Calculated properties

Crystal & Symmetry & Case & Method & Remark & Result \\
\hline
TaNS & R-3m & (0001) surface, ending in S over Ta & r2SCAN+rVV10 & - & E$_{cleav}$ 20.7 meV/Å^2; directionally averaged tensile surface stress 0.0 N/m \\
Mg$_{0.754}$Ca$_{0.246}$O & Fm-3m & randomly substituted solid solution & DFT-r2SCAN & - & formation energy from the elements -2.94 eV per atom \\
Mg0.9Zn0.1SiAs2 & I-42d & random alloy & DFT-r2SCAN & - & mixing enthalpy 3.5 meV per atom; regular-solution interaction parameter 0.155 eV per shared site; density 3.69 g/cm^3; deviation from Vegard's law, (V − V$_{Vegard}$)/V$_{Vegard}$ 0.0 % \\
CsCdAsSe3 & P21/c & Sn on As's site, in the growth that favours it most & r2SCAN+rVV10 with HSE06 band edges & - & formation energy at the VBM for charge state +1 0.30 eV; formation energy at the VBM for charge state 0 0.81 eV; formation energy at the VBM for charge state -1 2.06 eV \\
BaAl$_2$Te$_4$ & P4/nbm & F at the Te position (FTe) & DFT-HSE06 & - & trap level E$_t$ − E$_v$ (+/0) 1.92 eV; trap depth E$_c$ − E$_t$ (+/0) 0.34 eV; trap level E$_t$ − E$_v$ (0/-) 2.09 eV; trap depth E$_c$ − E$_t$ (0/-) 0.16 eV \\
SrVO$_2$(SeO$_3$)F & Pbca & F-on-O antisite (F$_\text{O}$), on the 8c site with fractional coordinates (0.05, 0.02, 0.37) & r2SCAN with HSE06 band edges & - & trap level E$_t$ − E$_v$ (+/0) 2.10 eV; trap depth E$_c$ − E$_t$ (+/0) 2.38 eV \\
(10-10) Zr$_6$ON surface & R32 & outermost layer Zr$_6$ON, subsurface Zr$_6$ON & DFT-r2SCAN & - & surface energy γ 2.00 J/m2 \\
YCo3O6 & C2/m & (010) surface, ending in CoO2 over YCoO2 & r2SCAN+U & - & energy of occupied surface states above the valence band maximum 0.58 eV; bulk CBM minus lowest unoccupied surface-state energy 0.86 eV; directionally averaged tensile surface stress -0.9 N/m \\
Sr$_3$TeS$_2$ & Immm & La at the Sr position (LaSr), Wyckoff 4i, x = 0, y = 0, z = 0.32, growth conditions giving the defect its lowest formation energy & r2SCAN+rVV10 with HSE06 band edges & - & formation energy at the VBM for charge state +1 -1.84 eV; formation energy at the VBM for charge state 0 0.72 eV \\
Bi4Ru2O11 & P-1 & (001) surface, ending in half a plane of O over O & DFT-r2SCAN & - & site-projected magnetic moment of the outermost Ru atoms 1.15 μB \\
(001) Gd$_4$Al$_4$O$_{11}$ surface & Pm & outermost layer 2 O, subsurface Gd, Al$_2$O and O, from the bulk band edges & DFT-r2SCAN & - & CBM depth below vacuum 2.38 eV \\
Cs2GeSe3 & C2/m & (001) surface, ending in half a plane of Se over CsGe & r2SCAN+rVV10 & - & shift of the outer Se atoms toward the vacuum, relative to the slab midplane -0.17 Å \\
M'-YTaO4 & P2/c & - & r2SCAN with HSE06 band edges & only lower bounds & Fermi-level limit for hole doping measured upward from the top of the valence band 1.12 eV; n-type doping limit below the CBM 0.39 eV \\
Ba4Zr3O10 & I4/mmm & Cl on O's site, site 4e at 0 0 0.21 & r2SCAN with HSE06 band edges & further charges may be stable & trap level E$_t$ − E$_v$ (+/0) 4.68 eV; trap depth E$_c$ − E$_t$ (+/0) 0.00 eV \\
Ag$_2$AlBS$_4$ & I-4 & H in an interstitial position (H$_\text{i}$) & r2SCAN with HSE06 band edges & - & trap level E$_t$ − E$_v$ (+/-) 1.45 eV; trap depth E$_c$ − E$_t$ (+/-) 1.78 eV \\
(100) Tl$_4$SrMn$_3$F$_{12}$ surface & Im-3m & outermost layer half a plane of Tl$_4$F$_2$, subsurface F & r2SCAN+U & - & site-projected magnetic moment of the outermost Mn atoms 4.16 μB \\
(001) Y$_5$Ir$_3$ surface & P4/ncc & outermost layer half a plane of Y, subsurface 4 Y & DFT-r2SCAN & - & work function 3.07 eV \\
V5As3 & I4/mcm & (100) surface, ending in V over As & DFT-r2SCAN & - & site-projected magnetic moment of the outermost V atoms 1.78 μB \\
(001) La$_3$Pd$_4$Zn$_4$ surface & Immm & outermost layer Pd, subsurface 2 Zn & DFT-r2SCAN & - & surface energy γ 1.08 J/m2 \\
(001) Sr$_2$MgTeO$_6$ surface & C2/m & outermost layer half a plane of Mg, subsurface O & DFT-r2SCAN & - & surface energy γ 1.40 J/m2 \\
ScSbSe$_3$ & R3m & Se-on-Sb antisite (SeSb), at the chemical potential limit most favorable to the defect & r2SCAN+rVV10 with HSE06 band edges & further charges may be stable & defect formation energy at mid-gap -0.54 eV \\
(111) Cr$_3$Ga surface & Pm-3n & outermost layer half a plane of Ga, subsurface 3 Cr & DFT-r2SCAN & - & shift of the outer Ga atoms toward the vacuum, relative to the slab midplane -0.13 Å \\
clinopyroxene MgGeO3 & C2/c & neutral O vacancy, site 8f at 0.12 0.26 0.12, O-rich & DFT-r2SCAN & - & formation energy before relaxation 4.46 eV; change in net magnetisation 0.0 μB \\
(100) Co$_3$Ge$_4$ surface & C2/m & outermost layer half a plane of Ge, subsurface Ge and Co & DFT-r2SCAN & - & work function 4.70 eV \\